At the ωB97X-D3(BJ) level, gaseous BCl3(OH2)⁺ (doublet, cation of: aquatrichloroboron) shows a maximum Hirshfeld atomic spin population for Cl of 0.51 and a Hirshfeld spin population on the aqua ligand of 0.0.

At the transition-state theory on ωB97M-V//r2SCAN+rVV10 level, tricarbonyl(trimethylenemethane)ruthenium adsorbed on a full inhibitor layer of butylamine (bound by BuNH2 → C4H11N*; 1.7 per nm²), less one molecule per cell, on amorphous Si3N4 with 4.3 NH2 and 4.3 NH per nm² (1.16 nm² cell, gas at 10 Pa) (remark: not checked against measurements; one patch of a glass that a learned potential made; the slab has a lower form; with estimated vibrations) shows a base-10 logarithm of the equilibrium fractional coverage of the intact adsorbate at 250 °C, without reactions of -6.7.

According to optB88-vdW//rev-vdW-DF2, the reaction cyclo[CH2CH2CH2CH2CH2]* → cyclo[CH2CH2CH2CH2CH]* + H* on Si-terminated C54-TiSi2(111) (remark: the same calculation in rev-vdW-DF2 missed its lab check) has an activation energy from the adsorbed reactant of 1.51 eV and an apparent activation energy relative to the gas-phase reactant of 1.01 eV.

According to LAK on r2SCAN geometries, a Ga atom (bonded to 4 O; 3.96 Å from the defect) at an O vacancy holding two H (charge +2; as one H on metal and a hydroxyl; the missing O was bonded to 2 In and 1 Zn; nearest metals In at 2.0 Å, Zn at 2.5 Å, Zn at 2.8 Å, Zn at 3.7 Å and Ga at 4.0 Å) in InGaZnO$_4$ (amorphous, low density, 4.75 g/cm³) (remark: such values missed their lab check; a learned potential made the glass; includes a lasting rearrangement of the glass; the sign means little, as η is near 1) has a ⁷¹Ga NMR quadrupolar coupling parameter C_Q of 21.8 MHz.

According to r2SCAN ΔSCF on HSE06 geometries, the mean line of the regular Zr atoms inside the amorphous Hf0.5Zr0.5O2 in a stack of amorphous Hf$_{0.5}$Zr$_{0.5}$O$_2$ film on amorphous SiO$_2$ (remark: one small model of the interface) has a Zr 3d binding energy relative to gas-phase ZrF$_4$ (solid referenced to the valence band maximum of amorphous Hf$_{0.5}$Zr$_{0.5}$O$_2$, gas to the vacuum level) of -11.13 eV.

At the r2SCAN+rVV10//rev-vdW-DF2 level, the reaction Rh(acac)3* → Rh(CH3C(O)CC(CH3)O)(acac)2* + H* on Al/Rh-terminated RhAl(110) (acac: acetylacetonate) (remark: this method puts whole depositions too far uphill; the surface itself rearranges; close to its periodic image, so may depend on the cell's size) shows a ΔE$_{rxn}$ (species adsorbed separately) of -2.47 eV.

At the DD-PBE0 on r2SCAN+rVV10 geometries level, BaSnO$_3$ perovskite ((001)-oriented film under +2% biaxial strain, space group P4/mmm) (remark: not checked against measurements) shows a computed E$_g$ of 2.43 eV.

At the HSE06 on r2SCAN geometries level, an O atom (bonded to 2 In and 2 Zn; 3.38 Å from the defect) at interstitial H (charge -1; as a hydroxyl; nearest metals Zn at 2.1 Å, In at 2.5 Å, In at 2.5 Å, In at 2.6 Å and In at 3.2 Å) in amorphous In-Zn oxide (In:Zn = 5:1) (remark: such values missed their lab check; a learned potential made the glass; it may ionize in a larger cell; metals trap two of the electrons, and in HSE06 such forms are almost never as stable as charge +1) shows an electric quadrupole coupling constant C_Q of the O-17 nucleus of -2.45 MHz.

According to r²SCAN, Pt on Si's site in 4H-SiC [P63mc] (on the hexagonal site of Si, net spin 0 μB at charge +2 and 1 μB at charge +1) (remark: such barriers missed their lab check, and real ones can be far lower) has an E$_b$,p (classical, CC diagram, q = +1 before capture) of 0.01 eV and a Marcus hole-capture barrier, q = +1 of 0.01 eV.

According to transition-state theory on r2SCAN+rVV10, the reaction O-H* + Hf(NEtMe)4 → O-Hf(NEtMe)3* + HNEtMe (Hf(NEtMe)4 = tetrakis(ethylmethylamido)hafnium) at a full inhibitor layer of butylphosphonic acid (bound by BuPO3H2 + OH* → PC4H10O3* + H2O; 3.3 per nm²), less one molecule per cell, on amorphous HfO$_2$ with 6.7 OH per 100 Å² of surface (surface cell area 1.19 nm², p = 10 Pa) (remark: not checked against measurements; one patch of a glass that a learned potential made; with estimated vibrations) has a log10 of the pre-exponential factor for the reaction from the adsorbed state in s⁻¹ at 250 °C of 9.3 and a log10 of the forward rate constant from the adsorbed state (s⁻¹) at 250 °C of 4.2.

At the r2SCAN+rVV10 level, a surface W atom (bonded to 10 W, and to C and Co of the adsorbate; level with the adsorbate-free surface's top heavy atom) beside the adsorbed product of the step CoCp(CO)2 → Co(C5H5)(CO)* + CO* on bare W(110) (coverage 0.88 per nm²) (remark: the product may have lower forms) shows a W-W bond length (min) of 2.65 Å, a longest W–W bond of 3.24 Å, an interatomic distance of the W-C bond (substrate to adsorbate) of 2.24 Å and an interatomic distance of the W-Co bond (substrate to adsorbate) of 2.45 Å.

At the PBE0-D3(BJ)//ωB97X-D3(BJ) level, ion-pair production in the gas phase (e + RuF₄ → RuF₃⁺ + F⁻ + e) (remark: not checked against measurements; a ground state's spin is unsure) shows a reaction threshold energy from thermochemistry at 0 K of 10.84 eV.

At the ωB97M-V//ωB97X-D3(BJ) level, the gas-phase ion-pair formation e⁻ + P(iPr)Cl2 → PCl2⁻ + iPr⁺ + e⁻ (remark: not checked against measurements) shows a reaction threshold energy from thermochemistry at 0 K of 8.45 eV.

At the LDA level, 75% Zr-substituted polar orthorhombic HfO$_2$ (Pca21) with layer-by-layer dopant filling of adjacent cation planes normal to b (unstrained Zr$_{24}$Hf$_8$O$_{64}$ supercell) shows an ε$_r$^S (static, mean) of 23.6, an ε$_{11}$^S (static, a = long axis) of 20.7, a static relative permittivity ε$_r$ along the b axis at constant strain of 25.9 and an ε$_{cc}$(0) at fixed strain, c being the polar axis of 24.3.

According to PBEsol, the band of the O-H stretch of hydrogen-bonded OH bonded to two Al and Hf (2 modes per cell) at the reacting site before the step O-HfCl3* + H2O → O-HfCl2(OH)* + HCl (earlier: HfCl4 binds at O-H and loses Cl as HCl) on hydroxylated α-Al2O3(0001), with 15.3 bridging OH per nm² (1.4 nm² cell) (remark: not checked against measurements; rough, from few k-points) has an integrated IR absorption intensity per cell, summed over both in-plane polarisations of 2200 km/mol.

At the r2SCAN molecular dynamics level, one impact of a neutral 5 eV Ar atom on graphite(0001) surface (polar angle of incidence 60°, impact parameters of 1.62 Å and 0.99 Å with respect to two first-layer C atoms, surface temperature 0 K, evaluated when the force on the projectile peaks) (remark: the total energy wasn't well conserved; one trajectory, not a mean) shows an E$_{kin}$ of the projectile of 3.77 eV.

At the r2SCAN+rVV10 level, (In + V)-doped rutile TiO$_2$ (8-f.u. cell, Ti sites substituted with 1 In and 1 V) (most stable configuration found, cell and ions fully relaxed, P1 symmetry, ideal rutile axes (a ≤ b)) (remark: this method missed its lab check; the cell is polar, so this may be a frozen ferroelectric's response; undoped rutile TiO2 comes out much too soft) shows a soft-mode wavenumber along a of 91 cm^-1, a frequency of the soft mode polarized along b of 136 cm^-1, an ω$_{soft}$ (E ∥ c) of 126 cm^-1, a relative contribution of the soft mode to the lattice dielectric constant along a of 0.12, a soft-mode fraction of the ionic dielectric constant along b of 0.17 and a fraction of the c-axis ionic permittivity due to the soft mode of 0.11.

At the rev-vdW-DF2 level, an ordered monolayer of the aminosilane C16H21NSi (O-H* + R-SiMe2(NMe2) → O-SiMe2R* + HNMe2, R = biphenyl-4-yl) on α-quartz SiO2(0001) with 9.7 geminal silanols per nm² (1.95 molecules per nm², 2 per cell) (remark: this kind of calculation missed its lab check; such tilts were far too large) shows a mean polar angle of the tail axes w.r.t. the surface normal of 60.5 °.

According to PBE0-D3(BJ), the gas-phase reaction Te(NEt2)2 → Te(NHEt)(NEt2) + C2H4 (remark: not checked against measurements) has an enthalpy of reaction at 298 K of 87.3 kJ mol⁻¹ and a reaction entropy change at 298 K, 1 bar of 172 J/(mol K).

At the LDA on r2SCAN+rVV10 geometries level, the W/o-Hf$_{0.5}$Zr$_{0.5}$O$_2$/W stack in short circuit ((001)-oriented Pca2_1 film, (110)-oriented metal) (monodomain layer 8 cation planes thick, ordered cation sublattice, abrupt junctions, bcc W strained to be commensurate with the layer, P measured from cubic fluorite, N-rich upper interface (1/2 extra per outermost cation), polarized away from it) (remark: the same calculation in HSE06 missed its lab check) shows a Schottky barrier for electrons Φ$_{Bn}$ (P away from the contact) of 1.49 eV, an n-type Schottky barrier with polarisation pointing towards the interface of 1.57 eV, a hole injection barrier at the electrode from which the polarization points away of 2.51 eV and a p-type Schottky barrier with polarisation pointing towards the interface of 2.44 eV.

According to r2SCAN+rVV10, a shorted capacitor of wurtzite GaN (0001) between Pt(111) electrodes (8 cation planes thick, fcc Pt strained to fit the film, abrupt single-domain model, at the interface that the polarization points toward) (remark: not checked against measurements) has a film–electrode spacing, measured from the outermost cations to the first electrode plane of 2.33 Å, a first-layer buckling of the electrode of 0.10 Å, a σ$_{Bader}$ (electrode half next to the interface) of -3.52 e/nm², an average atoms-in-molecules (AIM) charge q(N) of the film's outermost nitrogen of -1.56 e and a maximum protrusion of film nitrogen beyond the film's outermost cations of -0.67 Å.

According to rev-vdW-DF2, the reaction Ni(tmeda)Cl* → NiCl* + tmeda* on Ni/Si-terminated NiSi(111) (tmeda: tetramethylethylenediamine) (remark: this method missed its lab check) has an activation energy from the adsorbed reactant of 0.51 eV.

According to ωB97M-V//ωB97X-D3(BJ), the gas-phase dissociation ZnMe(O2CH) → ZnMe + O2CH (remark: not checked against measurements) has a ΔE$_{diss}$(0 K) of 4.68 eV.

According to rev-vdW-DF2, scission of CCN* into C2* and N* on Si-terminated MnP-type RhSi(011) (cell axes ordered b < a < c) (remark: this method missed its lab check) has an activation energy from the adsorbed reactant of 2.46 eV.